First-principles data

| Compound | Symmetry | System | Functional | Remark | Result |
|---|---|---|---|---|---|
| Au4Ag2Cd3 | C2/m | - | r²SCAN | - | unit-cell parameter a 9.584 Å; lattice parameter b 3.020 Å; unit-cell parameter c 11.90 Å; mass per unit volume 13.25 g/cm³; ⟨dNN⟩ 2.836 Å; β (conventional cell) 102.8 degrees |
| Ta3VW2(110) slab | P4/mmm, no. 123 | 4.5 Å thin film | GGA-PBEsol | - | density of states within about 0.2 eV of the Fermi energy 1.309 states/eV per atom |
| Sr2Pd4Sn3As | P-4m2, no. 115 | palladium-site gold (site 3 of 3), substituted fraction x = 1/16 | MACE-MPA-0 (machine-learned potential) | - | substitutional energy 0.46 eV |
| SrMnTeO6(11-20) slab | P312, no. 149 | 7.6 Å thin film | HSE | - | calculated band gap Eg 3.01 eV |
| MgHg2Zn2Te5(100) slab | I-4m2, no. 119 | 4.5 Å thin film | PBEsol+D3 | - | EA 3.32 eV |
| Ba2LaCu3O7 | P4mm, no. 99 | oxygen-site carbon (site 3 of 4), substituted fraction x = 1/28 | r²SCAN | - | substitutional energy 6.87 eV |
| AgIn8(100) slab | I4/mmm, no. 139 | 19.6 Å thin film | DFT-LDA | - | E_vac − EF 4.11 eV |
| GeSb2Se2Te2 | Cm | - | r²SCAN+rVV10 | - | unit-cell parameter a 7.130 Å; lattice parameter b 4.115 Å; unit-cell parameter c 27.30 Å |
| K2Se5 | C2/m, no. 12 | - | HSE | - | calculated largest spacing between adjacent energy levels near the Fermi level 1.452 eV; calculated HOMO-LUMO energy gap ΔEHL 1.452 eV |
| Co5Te6 | - | (10-11) film, about 11 Å thick, with Se for the outermost Te | N12 | - | E_vac − EF 4.43 eV |
| Ga5AlP3Sb3 | Pmm2, no. 25 | neutral gallium monovacancy (site 4 of 5), periodic cell with 24 atoms | GGA-PBEsol | doubtful | calculated largest spacing between adjacent energy levels near the Fermi level 0.363 eV |
| CaIrO4(010) slab | P21/c, no. 14 | 7.7 Å thin film | GGA-PBEsol | doubtful | surface energy 0.77 J/m² |